{"formula": "Mn2Fe5Co", "sg": "R3m, no. 160", "xc": "PBEsol", "density of states within about 0.4 eV of the Fermi level [states/eV per atom]": 1.575}
{"formula": "Nb2Cr3Si", "sg": "R-3m, no. 166", "case": "Cr(Nb)^0 defect, calculated in a cell of 24 atoms", "xc": "r2SCAN", "density of states within about 0.4 eV of the Fermi level [states/eV per atom]": 0.644, "spin polarisation near the Fermi level [%]": 9.60, "net spin moment of the cell [μB]": 1.282, "largest spin moment on one atom [μB]": 2.628}
{"formula": "Co2VGe2", "sg": "I4/mmm, no. 139", "xc": "optB86b-vdW", "density of states within about 0.4 eV of the Fermi level [states/eV per atom]": 1.077, "spin polarisation near the Fermi level [%]": 28.58, "largest spin moment on one atom [μB]": 1.584}
{"formula": "Sc8Te5S3Se2", "sg": "P1, no. 1", "xc": "PBEsol", "density of states within about 0.4 eV of the Fermi level [states/eV per atom]": 0.440, "energy of mixing from Sc4Te4Se and Sc4S4Se in the C2/m structure [meV/atom]": 43.36}
{"formula": "MgY3N", "sg": "Pm-3m, no. 221", "case": "Mg(Y)^0 defect, calculated in a cell of 40 atoms", "xc": "AM05", "density of states within about 0.4 eV of the Fermi level [states/eV per atom]": 0.851}
{"formula": "NbCoAl5", "sg": "P4/mmm, no. 123", "case": "V(Nb)^0 defect, calculated in a cell of 28 atoms", "xc": "TM", "density of states within about 0.4 eV of the Fermi level [states/eV per atom]": 0.401}
{"formula": "AuAg4In7", "sg": "Amm2, no. 38", "xc": "r2SCAN+SOC", "density of states within about 0.4 eV of the Fermi level [states/eV per atom]": 0.356}
{"formula": "SnSi7", "sg": "P2_1/m, no. 11", "case": "V(Si)^0 defect (site 6 of 7), calculated in a cell of 32 atoms", "xc": "r2SCAN", "density of states within about 0.4 eV of the Fermi level [states/eV per atom]": 0.139}
{"formula": "YZrMo4", "sg": "F-43m, no. 216", "case": "Hf(Zr) defect, 1 of 4 replaced", "xc": "N12", "density of states within about 0.4 eV of the Fermi level [states/eV per atom]": 0.908}
{"formula": "SrPbH6", "sg": "R-3, no. 148", "xc": "PBEsol", "density of states within about 0.4 eV of the Fermi level [states/eV per atom]": 0.093}
{"formula": "RuPtNi2Al4", "sg": "P4/mmm, no. 123", "case": "Pt(Al)^0 defect, calculated in a cell of 32 atoms", "xc": "r2SCAN+rVV10", "density of states within about 0.4 eV of the Fermi level [states/eV per atom]": 0.359}
{"formula": "Ca2Zn4InGa3", "sg": "P-4m2, no. 115", "case": "Sn(In) defect, 1 of 4 replaced", "xc": "r2SCAN", "density of states within about 0.4 eV of the Fermi level [states/eV per atom]": 0.308}